{"formula": "single bromine atom substituted into the iridium lattice 2.2 Å beneath the (111) face", "xc": "rev-vdW-DF2", "remark": "this method missed its lab check on pure metals", "substitution energy of Br for Ir (Br referenced to gas-phase HBr minus ½ H2, Ir to solid Ir) [eV]": 4.31, "E_seg (vs. equivalent site 4.4 Å deep, negative when this site is preferred) [eV]": -0.36}
{"formula": "bare Ru(0001) slab", "case": "surface Ru atom (bonded to 9 Ru, and to C and Ru of the adsorbate; 0.2 Å above the adsorbate-free surface's top heavy atom; one of 2 alike) beside reacted RuCpEt(CO)2 (split into C8H10ORu (on Ru) and CO (on Ru)), coverage 0.99 per nm²", "xc": "r²SCAN+rVV10", "remark": "other products may be lower", "shortest Ru–Ru bond length [Å]": 2.61, "longest Ru–Ru bond [Å]": 2.81, "Ru–C bond length to the adsorbate [Å]": 2.05, "distance from Ru to the bonded Ru atom of the adsorbate [Å]": 2.79}
{"formula": "gaseous ReOCl", "case": "name: chlorooxorhenium", "xc": "r²SCAN-D4//ωB97X-D3(BJ)", "remark": "not checked against measurements", "ionisation energy (vertical) [eV]": 8.87, "adiabatic ionization potential [eV]": 8.84, "vertical electron affinity [eV]": 1.69, "adiabatic electron affinity E_ea [eV]": 1.94, "first VDE of the corresponding monoanion [eV]": 2.19}
{"formula": "Li adatom on a free-standing 1H-MoSe2 monolayer containing a single top-layer Se vacancy", "case": "at the transition state for passing through", "xc": "r²SCAN+rVV10", "remark": "the top is a crossing of two electronic states", "sheet deformation energy [eV]": 2.15}
{"formula": "Si-terminated bare CoSi2(111) surface (outermost trilayer Si-Co-Si)", "case": "O atom (in C2CoNO3; bonded to C; one of 2 alike) of reacted Co(CO)3(NO) (split into C2CoNO3 (on Co and Si) and CO (on Co)), coverage 0.91 per nm²", "xc": "r²SCAN on r²SCAN+rVV10 geometries", "remark": "other products may be lower", "ground-state partial charge on O from Bader analysis [e]": -1.14, "Bader charge of O with the core hole (hole charge included) [e]": -0.72, "core-hole-induced increase in the adsorbate's Bader electron count (overestimates CT)": 0.77}
{"formula": "reaction AsH2Cl(g) → AsH2(g) + Cl(g)", "xc": "CCSD(T)//ωB97X-D3(BJ)", "remark": "not checked against measurements", "BDE(0 K) [eV]": 3.07}
{"formula": "a-InGaZnO4 at a low density of 5.24 g/cm³", "case": "O atom (of a hydroxyl; neighbours In at 2.27 Å (which has 5 O), In at 2.31 Å (6 O), In at 2.31 Å (5 O); H at 0.997 Å; 1.0 Å from the defect) at interstitial H (charge -1; as a hydroxyl; nearest metals In at 2.6 Å, In at 2.6 Å, Ga at 2.7 Å, Ga at 2.8 Å and In at 2.8 Å)", "xc": "LAK ΔSCF on r²SCAN geometries", "remark": "a learned potential made the glass; metals trap two of the electrons, and in HSE06 such forms are almost never as stable as charge +1; without the cell's charged background, about 0.2 eV higher per unit of positive charge", "oxygen 1s core-level binding energy minus its mean value in the film without defects [eV]": 1.29}
{"formula": "amorphous Ga-Zn mixed oxide with a molar Ga-to-Zn ratio of 1:5", "case": "Zn atom (bonded to 3 O and 1 H; to 4 O without the defect; 1.79 Å from the defect) at an O vacancy holding one H (charge +1; as H on metal; the missing O was bonded to 1 Ga and 2 Zn; nearest metals Ga at 1.9 Å, Zn at 2.0 Å, Zn at 2.6 Å, Zn at 2.8 Å and Zn at 2.9 Å)", "xc": "HSE06 on r²SCAN geometries", "remark": "such values missed their lab check; a learned potential made the glass; includes a lasting rearrangement of the glass", "zinc-67 quadrupolar coupling C_Q [MHz]": 22.4}
{"formula": "hydroxylated anatase TiO2(001), with 4.7 terminal OH per nm²", "case": "O atom (in C9H21O6Ti; bonded to H and O; donating an H bond to O) of the adsorbed product of the step O-Ti(OiPr)3* + O3 → O-Ti(OiPr)2(OCMe2-OOOH)* (earlier: Ti(OiPr)4 binds at O-H and loses OiPr as iPrOH), coverage 0.78 per nm²", "xc": "r²SCAN+rVV10", "remark": "the real surface's full reconstruction is left out; the product may have lower forms", "bond length d(O-H) [Å]": 0.99, "interatomic distance between bonded O atoms [Å]": 1.38, "H···O hydrogen-bond length (as donor) [Å]": 1.79, "vertical position with respect to the top non-H surface atom prior to adsorption [Å]": 2.2}
{"formula": "MoPt2Si3", "sg": "Pmc21", "case": "r2SCAN structure, axes a < c < b", "xc": "r²SCAN", "ρ₀λ product along a (constant mean free path approximation) [×10⁻¹⁶ Ω m²]": 20.6, "resistivity–mean free path product for transport along b, constant-λ approximation [×10⁻¹⁶ Ω m²]": 52.0, "product of bulk resistivity and electron mean free path for current along c, with constant mean free path [×10⁻¹⁶ Ω m²]": 18.7, "resistivity scaling figure of merit ρλ (constant-λ approximation, from orientation-averaged σ) [×10⁻¹⁶ Ω m²]": 24.8}
{"formula": "SnO2 (P42/mnm) with As on 4.17% of the Sn sites (1.1×10²¹ cm⁻³)", "case": "periodic array of neutral dopants, at the undoped r2SCAN lattice, no spin-orbit coupling", "xc": "LAK on r²SCAN geometries", "remark": "the same calculation in HSE06 missed its lab check; the Fermi level is uncertain", "E_F − E_V [eV]": 2.978, "optical band gap widening [eV]": 0.976}
{"formula": "interstitial H atom in the vicinity of the a-SiO2/a-InGaZnO4 interface", "case": "3.5 Å into the amorphous InGaZnO4 from interface 1, bonded to 1 O at charge +1, bonded to 1 Ga at charge -1", "xc": "HSE", "remark": "one site in one model; shallow levels aren't counted", "charge state stable throughout the band gap of amorphous InGaZnO4 [e]": 1}
{"formula": "Hf(OEt)4 adsorbed on Si0.5Ge0.5(100)-(2×1), with one H on each dimer atom", "case": "coverage 0.41 per nm², reacted: its Hf on 1 Ge, 1 of its O on 1 Si, inserted into a surface bond, and in the surface 1 Ge-Si bond opened", "xc": "RPBE-D3//r²SCAN+rVV10", "remark": "not checked against measurements; one random arrangement of the alloy; counts from the monomer, though the vapour can be largely dimers; other products may be lower", "reactive adsorption energy from the gas (negative if exothermic) [eV]": -0.60}
{"formula": "isolated neutral Ar–Re diatomic system", "case": "lowest electronic state found, classical scattering by the repulsive part of the potential, by centre-of-mass energy", "xc": "scalar-relativistic PBE0", "remark": "not checked against measurements", "elastic momentum-transfer cross section Q_m at 100 eV [Å²]": 4.25, "elastic momentum-transfer cross section Q_m at 300 eV [Å²]": 2.63, "elastic momentum-transfer cross section Q_m at 1000 eV [Å²]": 1.42, "elastic momentum-transfer cross section Q_m at 3000 eV [Å²]": 0.733}
{"formula": "loss of one H atom from adsorbed MoHCl3 to the Mo(110) surface, leaving MoCl3* and H*", "xc": "rev-vdW-DF2", "remark": "further bonds break past the saddle", "d(Mo–H) at the transition state for the bond being cleaved [Å]": 2.50, "ν‡ (magnitude of the imaginary frequency, fixed slab) [cm-1]": 543, "q_ads(TS), net Bader charge [e]": -1.58, "ZPE correction to the forward barrier [eV]": -0.05}
{"formula": "a CuInP2S6-type monolayer of CuInP2S6", "case": "at +4% biaxial strain, in a form with no polar shift, on the polar form's lattice", "xc": "r²SCAN", "remark": "not checked against measurements", "ΔE relative to the polar state [meV per 10-atom cell]": 434.92}